According to ωB97M-V//r2SCAN+rVV10, the reaction SiH2Cl2(g) → SiHCl2* + H* (dissociative adsorption; SiHCl2 goes to the C atom and H to the Si atom) at two bonded surface atoms (bare Si and bare C) on otherwise H-covered 4H-SiC(11-20) (1.07 nm² cell) (remark: r2SCAN+rVV10 missed its lab check on barriers) has a transition-state energy relative to the adsorbed state of 0.13 eV, a transition state energy with respect to the isolated reactants of -0.40 eV, a reverse barrier height E<sub>b</sub>,rev of 2.24 eV and an E<sub>a</sub>,overall (largest energy increase from any state to a later one) of 0.13 eV.
According to optB88-vdW//rev-vdW-DF2, Ti(NH)Cl<sub>4</sub>(ads) on TiN(100) with N/Ti termination (remark: the same calculation in rev-vdW-DF2 missed its lab check) has a formation energy (reference phases: Ti(s), HCl(g), NH<sub>3</sub>(g), H<sub>2</sub>(g)) of -8.89 eV.